Calculated properties

ordered In0.125Al0.875N (Cm), vanadium substitutional on Al, atomically ordered alloy, substitution at the 4b Wyckoff site, 4 neighbouring N atoms, average site–N distance 1.90 Å by DD-RSH-CAM => d_min(V–N), q = -1 2.09 Å, vanadium displacement from the lattice site in the -1 charge state 0.07 Å
Si2CN4 (Aea2), vanadium substitutional on C by HSE06 => d_min(V–N), q = -2 1.72 Å, vanadium displacement from the lattice site in the -2 charge state 1.17 Å, d_min(V–N), q = -3 1.68 Å, vanadium displacement from the lattice site in the -3 charge state 1.27 Å, d_min(V–N), q = -4 1.73 Å, vanadium displacement from the lattice site in the -4 charge state 1.21 Å